DFT results

| Compound | Symmetry | System | Method | Result |
|---|---|---|---|---|
| Sc2NbZn | P4/mmm | on the lattice of Sc2ZrZn | HSE06 | wavenumber of the lowest-lying optical phonon at the Brillouin zone centre (negative if imaginary) 117.7 1/cm |
| MoPt2 | Immm | +0.8% biaxial strain in the (100) plane | HISS | wavenumber of the lowest-lying optical phonon at the Brillouin zone centre (negative if imaginary) 112.6 1/cm |
| HgGaAlS3Se | P1 | - | PBEsol | wavenumber of the lowest-lying optical phonon at the Brillouin zone centre (negative if imaginary) 53.82 1/cm; ε∞ (isotropic average) 6.947; polarization-averaged long-wavelength refractive index 2.636 |
| ordered Cd0.5Mg0.5S0.5Se0.5 | R3m | - | r2SCAN | wavenumber of the lowest-lying optical phonon at the Brillouin zone centre (negative if imaginary) 30.87 1/cm; ε∞ (isotropic average) 4.915; polarization-averaged long-wavelength refractive index 2.217 |
| LiCaAs | P-6m2 | - | WC | wavenumber of the lowest-lying optical phonon at the Brillouin zone centre (negative if imaginary) 94.87 1/cm |
| Sc3NiAu2 | P4/mmm | - | PBEsol | wavenumber of the lowest-lying optical phonon at the Brillouin zone centre (negative if imaginary) 54.43 1/cm |
| V2W | I4/mmm | on the lattice of Ta2W | HSE06 | wavenumber of the lowest-lying optical phonon at the Brillouin zone centre (negative if imaginary) 106.9 1/cm |
| Cd9InSb2 | P-3m1 | - | MACE-MPA-0 (machine-learned potential) | wavenumber of the lowest-lying optical phonon at the Brillouin zone centre (negative if imaginary) -26.58 1/cm |
| 15R-zinc(II) sulfide | - | - | PBEsol | wavenumber of the lowest-lying optical phonon at the Brillouin zone centre (negative if imaginary) 48.22 1/cm |
| Ta2Co3Cu | R-3m | +2.25% shear strain between [0001] and [1-100] | r2SCAN | wavenumber of the lowest-lying optical phonon at the Brillouin zone centre (negative if imaginary) -75.14 1/cm |
| Ga2SeS | R3m | - | HSE06+D3(BJ) | wavenumber of the lowest-lying optical phonon at the Brillouin zone centre (negative if imaginary) 24.80 1/cm |
| Ca2FeCo3Si2P2 | C2 | +1.2% biaxial strain in the (001) plane | PET-MAD-S 1.6 (machine-learned potential) | wavenumber of the lowest-lying optical phonon at the Brillouin zone centre (negative if imaginary) 160.5 1/cm |